{"formula": "In5GaSe6", "sg": "Cm", "xc": "SevenNet-l3i5+D3(BJ) (machine-learned potential)", "formation energy [eV per atom]": -0.49}
{"formula": "ordered Ga0.2Al0.8As", "sg": "Imm2", "xc": "GGA-PBEsol", "formation energy [eV per atom]": -0.41}
{"formula": "Pb3ZrHfSnO9", "sg": "Pm", "xc": "SCAN", "remark": "doubtful: it includes the strain energy of another functional's geometry", "formation energy [eV per atom]": -2.43}
{"formula": "FePd", "sg": "P63/mmc", "xc": "PET-OMat-S (machine-learned potential)", "formation energy [eV per atom]": 0.00}
{"formula": "PtNiSi2", "sg": "P4mm", "xc": "GGA-PBEsol", "formation energy [eV per atom]": -0.57}
{"formula": "CoNiB", "sg": "Ima2", "xc": "SevenNet-l3i5 (machine-learned potential)", "formation energy [eV per atom]": -0.28}
{"formula": "Ni3Au2", "sg": "R-3m", "xc": "SevenNet-0 (machine-learned potential)", "formation energy [eV per atom]": 0.17}
{"formula": "ZrTi5N6", "sg": "C2/m", "xc": "GGA-PBE", "formation energy [eV per atom]": -1.71}
{"formula": "WTiO4", "sg": "I-4m2", "xc": "GGA-PBEsol", "formation energy [eV per atom]": -2.47}
{"formula": "MgCdSi2As4", "sg": "I-4", "xc": "WC", "formation energy [eV per atom]": -0.20}
{"formula": "Hf2CoNiPt2Si4", "sg": "Cm", "xc": "GGA-PBE", "remark": "doubtful: it includes the strain energy of another functional's geometry", "formation energy [eV per atom]": -0.74}
{"formula": "rocksalt scandium nitride", "sg": "Fm-3m", "xc": "GGA-PBE", "formation energy [eV per atom]": -1.92, "observed": "formation enthalpy = -68 kcal/mol (298 K)"}